Calculated properties

According to HSE06-D3(BJ)//r2SCAN+rVV10, the reaction Si-H* + SiMe3(NHSiMe3) → Si-SiMe3* + SiMe3(NH2) (ligand exchange on a hydrogen-ended surface) on H/Si(100)-(2×1) with one H at each end of every dimer (1.18 nm² cell) (remark: not checked against measurements) has a reactant E$_{ad}$ (negative for exothermic adsorption) of -0.63 eV, a reaction energy with reactants and products at infinite separation of 0.06 eV, a ΔE$_{rxn}$ from separated reactants to products still adsorbed on the surface of -0.42 eV and a ΔE for desorption of the volatile product of 0.48 eV.
According to optB88-vdW//r2SCAN+rVV10, the reaction [C2H3O2]* + Mo(MeCp)(CO)2(NO) → [C2H3O2]Mo(MeCp)(CO)(NO)* + CO (Mo(MeCp)(CO)2(NO) = dicarbonyl(methylcyclopentadienyl)(nitrosyl)molybdenum) at a full inhibitor layer of acetic acid (bound by AcOH + NH2* → C2H3O2* + NH3; 4.3 per nm²), less one molecule per cell, on amorphous Si3N4 with 4.3 NH2 and 4.3 NH per nm² (1.16 nm² cell) (remark: not checked against measurements; its edge-sharing tetrahedra may be unusually reactive; one patch of a glass that a learned potential made; the slab has a lower form) has an E$_{TS}$ relative to the separated reactants of 0.58 eV, a reaction barrier from the adsorbed state of 1.58 eV, an adsorbed-product state energy with respect to the isolated reactants of 0.24 eV and a reaction energy between isolated reactants and isolated products of 0.61 eV.
According to DD-RSH-CAM, W$_{\mathrm{Zn}}$ in ZnTe (zinc telluride) (remark: a charge may not be stable) has a lowest thermodynamically stable charge state of -2 e.
According to r2SCAN ΔSCF on r2SCAN+rVV10 geometries, a Cl atom (bonded to Zr of the surface; accepting 2 H bonds from O) of reacted SiMe3Cl (split into C3H9Si (on O) and Cl (on Zr)) on hydroxylated m-ZrO$_{2}$($\bar{1}$11) slab with 4.5 bridge-bonded OH per nm² of surface (coverage 0.75 per nm²) (remark: not checked against measurements; other products may be lower) has a chemical shift ΔE$_{b}$ of the Cl 2p3/2 photoelectron line against Si-bonded Cl in trimethylsilyl chloride vapour of -2.68 eV, an initial-state part of the Cl 2p3/2 shift (relative to Cl bonded to Si in gaseous SiMe3Cl) of -1.14 eV and a final-state (screening) part of the Cl 2p3/2 shift (relative to Cl bonded to Si in gaseous SiMe3Cl) of -1.54 eV.
According to DFT (r2SCAN), a Ga atom (bonded to 5 O; 3.09 Å from the defect) at interstitial H (charge -1; as H on metal; nearest metals Ga at 1.6 Å, Ga at 2.3 Å, Ga at 2.6 Å, Ga at 2.7 Å and Ga at 3.1 Å) in amorphous Ga2O3 (remark: not checked against measurements; a learned potential made the glass; usually not the lowest form at this charge; includes a lasting rearrangement of the glass; without the cell's charged background, about 0.2 eV higher per unit of positive charge; with the core hole its sign may differ) has a ΔE$_{B}$(Ga 1s, initial state) with respect to the pristine-film Ga average of 0.38 eV and a Ga 1s binding energy shift in the initial-state approximation, relative to the same atom without the defect of -0.15 eV.
At the PBEsol ΔSCF on r2SCAN+rVV10 geometries level, an O atom (bonded to H and O, and to Al of the surface) of intact adsorbed H2O2 on clean α-Al$_{2}$O$_{3}$(0001) slab (coverage 0.73 per nm²) (remark: not checked against measurements; less sure, as electrons probably drifted into a level that the hole pulls down) shows an O 1s CLS vs. gaseous H$_{2}$O$_{2}$ (O site bonded to H and O) of -0.28 eV.
At the DFT (r2SCAN) level, an O atom (bonded to 3 In and 1 Zn at 2.08 to 2.25 Å) in amorphous 2:1:1 indium-gallium-zinc oxide (defect-free, quenched sample 4) (remark: such values missed their lab check; a learned potential made the glass) shows an electric quadrupole coupling constant C_Q of the O-17 nucleus of -2.65 MHz and a quadrupole asymmetry parameter η of 0.43.
According to HSE06 on r2SCAN+rVV10 geometries, an isolated slab with 7 metal-atom layers built from bulk antipolar Pbca HfO$_{2}$ in the (100) orientation (indexed on a 10.0 × 5.2 × 5.0 Å cell, bare) (remark: this method missed its lab check; the k-mesh can miss a band edge) has a bulk-based ionization potential (IP) of the surface with higher E$_{vac}$ of 8.70 eV and an ionisation potential from the bulk valence band maximum at the lower-vacuum-level face of 8.46 eV.
At the DFT (r2SCAN) level, a Zn atom (bonded to 4 O; to 5 O without the defect; 2.67 Å from the defect) at interstitial H (charge +1; as a hydroxyl; nearest metals Zn at 2.3 Å, In at 2.4 Å, Ga at 2.5 Å, Zn at 2.7 Å and In at 3.0 Å) in amorphous In-Ga-Zn oxide (In:Ga:Zn = 4:2:3) (remark: such values missed their lab check; a learned potential made the glass; includes a lasting rearrangement of the glass; the sign means little, as η is near 1) shows a ⁶⁷Zn quadrupolar coupling constant C_Q of -9.4 MHz and a quadrupole asymmetry parameter η of 0.99.
According to RPBE on r2SCAN+rVV10 geometries, one Al atom on freestanding single-layer h-BN with an isolated B monovacancy (remark: the same calculation in r2SCAN+rVV10 missed its lab check) has an E$_{ads}$ at the most favorable site, referenced to the isolated atom, positive for binding of 10.17 eV, a penetration transition-state energy vs. free atom of -9.62 eV, a ΔE$_{min}$ (ref. adatom on pristine sheet) of -10.21 eV and an energy at the through-sheet saddle point with respect to an adatom on the defect-free sheet of -9.66 eV.
At the r2SCAN molecular dynamics level, one impact of a neutral 25 eV Ar atom on bare Si0.5Ge0.5(100), with buckled dimers (p(2×2)) (incident along the normal, on a line that passes 0.68 Å from Ge 4.4 Å below the top and 1.25 Å from Si 5.8 Å below the top, slab at 0 K, depths below the host's highest atom, negative above it) (remark: one trajectory, not a mean) shows a slab kinetic energy at 1.2 fs of 0.00 eV, a slab kinetic energy at 7.1 fs of 0.00 eV, a slab kinetic energy at 13 fs of 0.00 eV, a slab kinetic energy at 19 fs of 0.01 eV, a slab kinetic energy at 25.1 fs of 0.08 eV and a slab kinetic energy at 31.5 fs of 0.32 eV.
According to B3LYP-D4/C-PCM with no outer waters, [Ta(O$_{2}$)(OH)$_{3}$(H$_{2}$O)$_{2}$] (solvent: water) (distorted pentagonal bipyramidal, singlet, ligand bound by 2 O; ligand, in any protonation state: peroxide) has a max. harmonic vib. freq. of 3827 cm⁻¹.
At the ωB97M-V//ωB97X-D3(BJ) level, the neutral loss of RuH$_{2}$ from rearranged gaseous RuH$_{3}$⁺ yielding H⁺ (remark: not checked against measurements) shows a dissociation energy D_0 of 8.29 eV.
At the r2SCAN+rVV10//rev-vdW-DF2 level, the reaction Mo(N(CH3)2)* → Mo(CH3NCH2)* + H* on Si-terminated hexagonal MoSi2(10-11) (remark: the same calculation in rev-vdW-DF2 missed its lab check; the surface itself rearranges; the barrier may be too low, as DFT didn't follow the whole path) shows a barrier height from the adsorbed reactant to the transition state of 0.79 eV.
According to DFT-PBEsol, the band of the bend of OH bonded to Si (mixed with the motion of the slab's own bonds; the 2nd highest in wavenumber of 3 such; one mode per cell) at the reacting site before the step Hf-O-H* + HfCl4 → Hf-O-HfCl3* + HCl (earlier: HfCl4 binds at O-H and loses Cl as HCl, then H2O replaces the grafted group's Cl with OH, releasing HCl (three times)) on (101) surface of α-cristobalite SiO$_{2}$ with 4.9 Q³ silanols/nm² (1.6 nm² cell) (remark: not checked against measurements; rough, from few k-points) has a total in-plane IR intensity per cell (both components added) of 76 km/mol.
According to PBE0-D3(BJ)//ωB97X-D3(BJ), the dissociative attachment of a free electron to SiCl$_{3}$Br (gas phase, products SiCl$_{2}$Br⁻ and Cl) (remark: not checked against measurements) has a thermochemical threshold at 0 K of 1.62 eV.
According to DFT (r2SCAN), an O atom (bonded to 2 Ga and 2 Zn; 3.95 Å from the defect) at interstitial H (charge -1; as a hydroxyl; nearest metals Ga at 2.2 Å, Ga at 2.3 Å, Ga at 2.6 Å, Zn at 2.7 Å and Ga at 2.8 Å) in amorphous InGaZnO4 (cooled at 270 K/ps) (remark: not checked against measurements; a learned potential made the glass; metals trap two of the electrons, and in HSE06 such forms are almost never as stable as charge +1; includes a lasting rearrangement of the glass; without the cell's charged background, about 0.2 eV higher per unit of positive charge; with the core hole its sign may differ) has a ΔE$_{B}$(O 1s, initial state) with respect to the pristine-film O average of 0.47 eV and an O 1s binding energy shift in the initial-state approximation, relative to the same atom without the defect of 0.56 eV.
According to ωB97X-D3(BJ), the transition state of the gas-phase reaction MoO2Br2 + B(OH)(OSiH3)2 → MoO2(OB(OSiH3)2)Br + HBr (singlet path; second reactant: a molecular model of boron's hydroxyl; surface modeled: silica) (remark: another of the model's groups binds in the highest saddle, which may lie too low) has an imag. freq. (abs. value) of 815 cm⁻¹, an internuclear distance R(Mo–O) of the additional bond between the two reactant fragments of 2.49 Å, a Mayer bond order for the additional inter-reactant Mo-O bond of 0.12 and a total Hirshfeld charge of the reactant 1 fragment of -0.02 e.
At the ωB97M(2)//PBE0-D3(BJ) level, the gas-phase reaction InH2(nPr) → InH3 + propene (remark: not checked against measurements) shows a reaction enthalpy ΔH$_{r}$ at T = 298 K of 92.6 kJ/mol.
According to DFT (r2SCAN), H$_{\mathrm{i}}$ in V (vanadium metal) (Im$\bar{3}$m, No. 229) (most stable site, H next to 4 V, H taken from H2 gas) (remark: run without spin, though r2SCAN would give the crystal moments) has an E$_{sol}$ (no ZPE) of -0.46 eV and a zero-point-corrected energy of solution ΔE$_{sol}$ of -0.35 eV.
According to PBE0-D3(BJ)/SMD//B3LYP-D4, the H₃PO₄-aided reaction of Si(NH₂)₃-NHSi(OH)₃ (SiN cluster model) with liquid water to break the Si-N bond (3 extra explicit H2O, [etchant] = 1 M, associative pathway) (remark: this method missed its lab check) has a free energy of the seventh intermediate, an adduct, with respect to the isolated reactants at 25 °C of -75.2 kJ/mol, a Gibbs energy of the eighth transition state relative to the separated reactants (H transfer, 25 °C) of -59.1 kJ/mol, a Gibbs energy of the eighth intermediate relative to the separated reactants (adduct, 25 °C) of -57.3 kJ/mol, a Gibbs energy of the ninth transition state relative to the separated reactants (H transfer, 25 °C) of -46.3 kJ/mol, a Gibbs energy of the ninth intermediate relative to the separated reactants (adduct, 25 °C) of -47.8 kJ/mol and a Gibbs energy of the tenth transition state relative to the separated reactants (Si-N breaks, 25 °C) of -27.0 kJ/mol.
According to DFT (r2SCAN), an O atom (bonded to 3 Ga; to 1 In and 2 Ga without the defect; 3.52 Å from the defect) at interstitial H (charge -1; as a hydroxyl; nearest metals In at 2.6 Å, In at 2.7 Å, In at 2.9 Å, In at 2.9 Å and Ga at 3.2 Å) in amorphous 3:2:1 indium-gallium-zinc oxide (remark: not checked against measurements; a learned potential made the glass; it may ionize in a larger cell; metals trap two of the electrons, and in HSE06 such forms are almost never as stable as charge +1; without the cell's charged background, about 0.2 eV higher per unit of positive charge; with the core hole its sign may differ) has a ΔE$_{B}$(O 1s, initial state) with respect to the pristine-film O average of -0.20 eV and an O 1s binding energy shift in the initial-state approximation, relative to the same atom without the defect of -0.34 eV.
According to RPBE//rev-vdW-DF2, RhF$_{6}$* on Rh(111) (remark: the same calculation in rev-vdW-DF2 missed its lab check) has a surface binding energy of the adsorbate, E$_{b}$ (negative if bound) of -3.06 eV and an energy of formation from Rh(s), HF(g) and H$_{2}$(g) of 4.29 eV.
At the ωB97M-V//PBE0-D3(BJ) level, the gas-phase reaction TaCl(NH2)4 → TaCl(NH2)3 + NH2 (remark: not checked against measurements) shows a BDE_298 of 359.0 kJ/mol, a reaction Gibbs free energy at 298 K and 1 bar of 305 kJ/mol, a reaction Gibbs free energy at 500 K and 1 bar of 269 kJ/mol and a reaction Gibbs free energy at 700 K and 1 bar of 233 kJ/mol.